Calculated properties

r2SCAN meta-GGA gives Nb8Cd (I4/mmm) a density of states within about 0.2 eV of the Fermi level of 0.995 states/eV per atom. PET-MAD-S 1.6 (machine-learned potential) predicts that TlInAl2Po4 (P4/nbm) has a volume of 35 Å³ per atom. r2SCAN+D3(BJ) gives SbAs3Se6 (P21/m) (-0.8% uniaxial strain along [100]) a mean electron effective mass of 0.25 electron masses. r2SCAN+rVV10 predicts that CdSn2S3 (Cmcm) has a density of 5.378 g/cm³, a mean distance to the nearest neighbour of 2.700 Å, a lattice constant a of 5.725 Å, a lattice constant b of 16.85 Å and a lattice constant c of 5.712 Å.